Simulation summary

- the gas-phase dissociation RhFCl2 → RhCl2 + F: CCSD(T)//ωB97X-D3(BJ) (remark: not checked against measurements) BDE at 0 K 2.90 eV
- gas-phase reaction CH3C(CH2)NC(CH3)NC(CH3)CH3 → CH3C(CH2)NCNC(CH3)CH3 + CH3: a collision-limit estimate on ωB97M(2)//PBE0-D3(BJ) with Lindemann falloff (remark: not checked against measurements) upper bound on the rate constant as log10(k/s⁻¹), 300 °C, 100 Pa N2 -12.9
- AuCu3-type ScIn3 (space group Pm-3m), crystal structure from r2SCAN: r²SCAN + Boltzmann transport with a constant mean free path (remark: not checked against measurements) orbital MR (B ⊥ I, Bλ = 100 T nm, three-axis average) 1.6 %, orbital MR (B ⊥ I, Bλ = 1000 T nm, three-axis average) 37 %, three-axis-averaged longitudinal orbital magnetoresistance at Bλ = 100 T·nm 1.2 %, three-axis-averaged longitudinal orbital magnetoresistance at Bλ = 1000 T·nm 22 %
- a free-standing (011) film of 8 cation layers cut from monoclinic (P21/c) ZrO2, with 3 × (O replaced by 2 F) on each face per 38 Å² cell: PBEsol on r²SCAN+rVV10 geometries (remark: not checked against measurements) surface energy γ (mean of both faces, relative to the crystal and free HF and H2O at 0 K) -0.73 J m⁻², energy with respect to the bulk monoclinic (P21/c) phase and isolated HF and H2O molecules at 0 K -217.2 meV per cation, oxygen-to-fluorine substitution energy of the bare film per O replaced by 2 F (reactant HF, byproduct H2O, negative if favorable) -1.755 eV, abs. face-to-face vacuum-level offset 0.00 eV
- hydroxylated m-HfO2(-111) with terminal and bridging OH coverages of 2.3 and 2.3 nm⁻², N atom (bonded to 2 C and Zr; accepting an H bond from O; one of 2 alike) of intact adsorbed ZrCp(NMe2)3, adsorbed at a surface density of 0.76 × 10¹⁴ per cm²: HSE06 ΔSCF on r²SCAN+rVV10 geometries (remark: not checked against measurements) shift in N 1s binding energy from that of N bonded to 2 C and Zr in tris(dimethylamido)cyclopentadienylzirconium vapour 0.25 eV
- the gas-phase dissociative ionization e⁻ + MoI2 → MoI⁺ + I + 2 e⁻: ωB97M-V//ωB97X-D3(BJ) (remark: not checked against measurements; includes a large, rough spin-orbit shift) thermochemical onset at 0 K 10.31 eV
- Si–Ge hydrolysis (cluster: Si(GeH3)3-GeH3, model for: SiGe, reagent and solvent: water), associative mechanism in pure water, 3 extra explicit H2O, alternative to the lowest-energy path found: r²SCAN-D4/SMD//B3LYP-D4 (remark: this method missed its lab check; ωB97M-V's barriers for Ge and SiGe are far above those from measured etch rates) ΔG‡(25 °C, largest rise from reactants or any earlier minimum) 129.3 kJ/mol
- gas-phase DEA channel Rh(O2CH)3 + e⁻ → Rh(O2CH)2 + O2CH⁻: ωB97M-V//ωB97X-D3(BJ) (remark: not checked against measurements) thermochemical onset at 0 K -0.55 eV